DFT results

Within G0W0@r2SCAN, tetragonal Al2BiP (I-42d, No. 122) (start: r²SCAN) is found to have a least direct gap by G0W0 from r2SCAN of 1.68 eV and an excess of the least direct gap over the band gap by G0W0 from r2SCAN of 0.00 eV.

Within DFT-PBEsol, RbCeTe2 (R-3m) (remark: the magnetic order is undecided) is found to have a net magnetic moment of 0.25 μB/atom.

Within DFT-r2SCAN, tetragonal MnRu4Ga3 (I4/mmm, No. 139) is found to have a net magnetic moment of 0.00 μB/atom.

A neutral vacant tellurium site in rhombohedral CaBi2Te4 (R-3m, No. 166) was studied in r2SCAN+rVV10, where its change of the net moment by a vacancy equals 0.00 μB.

Within DFT-r2SCAN, tetragonal FePd5As (P4/mmm, No. 123) is found to have a formation energy of -0.30 eV/atom.

tetragonal Ti4OsBi2 (I4/mcm, No. 140) was studied in DFT-r2SCAN, where its bulk modulus equals 89 GPa.

Within DFT-r2SCAN, tetragonal PdCu3Au4 (P4/mmm, No. 123) is found to have a theoretical band gap of 0.00 eV.

a tetragonal AgZn2InS4(101) slab (I-42m, No. 121) was studied in DFT (LDA), where its surface energy equals 0.64 J/m2.

Within r2SCAN+rVV10, tetragonal La2BiO2 (I4/mmm, No. 139) is found to have a bulk modulus of 67 GPa.

Within r2SCAN+D4, ZrS3 (P21/m) is found to have a volume of 21.1 Å³/atom.

monoclinic CaZrGe2O7 (C2, No. 5) was studied in DFT-r2SCAN, where its density equals 4.37 g/cm³, its energy above competing phases equals 5 meV/atom and its cohesive energy equals 5.90 eV/atom.

Within DFT-HSE06, orthorhombic Sc3GeTe2 (Fddd, No. 70) is found to have a theoretical band gap of 0.00 eV.

Within r2SCAN+rVV10, cubic Mo (Pm-3n, No. 223) is found to have a theoretical band gap of 0.00 eV. When Mo (phase not stated) is measured, the band gap is 0 eV (a metal, no gap).

tetragonal SrAg6Ga2 (P4/mmm, No. 123) was studied in r2SCAN+rVV10, where its bulk modulus equals 80 GPa.

monoclinic Nd2Mo3O12 (C2/c, No. 15) was studied in DFT-r2SCAN (remark: 4f moments left out), where its net magnetic moment equals 0.00 μB/atom.

a trigonal MnFe4Ga(10-11) slab (P3m1, No. 156) was studied in DFT-r2SCAN, where its surface energy equals 2.06 J/m2.

O3-NaCrO2 (R-3m, No. 166) was studied in r2SCAN+rVV10, where its largest atomic moment equals 2.41 μB, its magnetisation equals 0.00 T and its lead of parallel spins over the best other order equals -35 meV per magnetic atom.

Within r2SCAN+U, a trigonal Mn4Ta2O9(10-12) slab (P-3c1, No. 165) is found to have a surface energy of 0.94 J/m2.

Within DFT-r2SCAN, tetragonal ZrNbNi6 (P4/mmm, No. 123) is found to have a density of 8.90 g/cm³, an energy above competing phases of 116 meV/atom, a cohesive energy of 5.25 eV/atom and a states at Fermi level of 1.00 per eV per atom.

monoclinic Ac2OsO6 (P2_1/c, No. 14) was studied in r2SCAN+rVV10, where its formation energy equals -2.67 eV/atom.

a tetragonal Lu2Pd2Sn(310) slab (P4/mbm, No. 127) was studied in DFT-r2SCAN, where its surface energy equals 1.30 J/m2.

The (100) surface of rock-salt ZnO (Fm-3m) was studied in DFT-r2SCAN, where its surface energy equals 0.85 J/m2.

chalcopyrite CuAlTe2 was studied in DFT-HSE06, where its theoretical band gap equals 2.26 eV. Experiment gives it a band gap of 2.06 eV (chalcopyrite, 300 K).

monoclinic Mg31NbC48 (Cm, No. 8) was studied in DFT-HSE06, where its theoretical band gap equals 1.28 eV.